{"compound": "GeGaAsS", "space_group": "P3m1, No. 156", "method": "r²SCAN+rVV10", "computed lowest direct bandgap [eV]": 1.120}